Computed values

With r²SCAN with HSE06 band edges, we obtain for interstitial Ba in cubic BaF2 (Fm-3m) (remark: further charges may be stable) an unpaired-spin count for q = +2 of 0.00, an unpaired-spin count for q = +1 of 1 and an unpaired-spin count for q = 0 of 2.
Calculations on interstitial Sr in SrCu2O4 (I41/a) with r²SCAN with HSE06 band edges (remark: further charges may be stable) yield an unpaired-spin count for q = +2 of 0.00, an unpaired-spin count for q = +1 of 1 and an unpaired-spin count for q = 0 of 0.00.
With r²SCAN with HSE06 band edges, we obtain for a potassium-on-zirconium antisite in K₂Zr(BO₃)₂ (R3̄m) (remark: further charges may be stable) an unpaired-spin count for q = -2 of 1 and an unpaired-spin count for q = -3 of 0.00.
With r²SCAN with HSE06 band edges, we obtain for the magnesium vacancy in Mg₆SeS₅ (C2/m) (crystallographic position 8j, x/a = 0.24, y/b = 0.33, z/c = 0.75) an unpaired-spin count for q = +2 of 0.00, an unpaired-spin count for q = -1 of 1 and an unpaired-spin count for q = -2 of 0.00.
Calculations on a nitrogen-for-sulfur substitution in orthorhombic ferrous disulfide with r²SCAN with HSE06 band edges yield an unpaired-spin count for q = 0 of 1 and an unpaired-spin count for q = -1 of 0.00.
Calculations on Hg vacancy in HgCdO2 (C2/m) with r²SCAN with HSE06 band edges (remark: The perfect crystal gains by a distortion that a defect or a carrier set off in another calculation, so it is probably unstable at 0 K, and these numbers are for the undistorted form) yield an unpaired-spin count for q = +2 of 2, an unpaired-spin count for q = +1 of 1, an unpaired-spin count for q = 0 of 0.00 and an unpaired-spin count for q = -2 of 0.00.
Calculations on interstitial oxygen in dolomite-type CaSn(BO₃)₂ with r²SCAN with HSE06 band edges (remark: further charges may be stable) yield an unpaired-spin count for q = +1 of 1, an unpaired-spin count for q = 0 of 0.00, an unpaired-spin count for q = -1 of 1 and an unpaired-spin count for q = -2 of 0.00.
With r²SCAN with HSE06 band edges, we obtain for interstitial titanium in normal spinel dimagnesium titanate (remark: further charges may be stable) an unpaired-spin count for q = +4 of 0.00, an unpaired-spin count for q = +3 of 1, an unpaired-spin count for q = +2 of 0.00, an unpaired-spin count for q = +1 of 1 and an unpaired-spin count for q = -1 of 1.